DFT results

## amorphous HfO₂ with 6.7×10¹⁴ OH/cm², tetrakis(ethylmethylamido)hafnium adsorbed on a full inhibitor layer of butanethiol (bound by BuSH + OH* → C4H9S* + H2O; 3.3 per nm²), less one molecule per cell,, in-plane cell area 1.19 nm²
ωB97M-V//r²SCAN+rVV10 results
remark: not checked against measurements; one patch of a glass that a learned potential made
adsorption energy for molecular (undissociated) adsorption, negative if favourable: -1.32 eV

## gas-phase ion-pair formation e⁻ + Rh(Me-amd)(cod) → Rh(cod)⁺ + Me-amd⁻ + e⁻, Me-amd: N,N'-dimethylacetamidinato, cod: 1,5-cyclooctadiene
PBE0-D3(BJ)//ωB97X-D3(BJ) results
remark: not checked against measurements
0 K thermochemical threshold energy: 8.07 eV

## gas-phase dissociative electron attachment e⁻ + Ru(allyl)Cl(CO) → Ru(allyl)(CO)⁻ + Cl
ωB97M-V//ωB97X-D3(BJ) results
remark: not checked against measurements; a ground state's spin is unsure
0 K thermochemical threshold energy: 3.06 eV

## low-density amorphous InGaZnO₄ (5.53 g/cm³), O atom (bonded to 3 In and 1 Ga at 1.92 to 2.27 Å), defect-free quenched configuration #3
LAK on r²SCAN geometries results
remark: such values missed their lab check; a learned potential made the glass
C_Q(¹⁷O): 1.41 MHz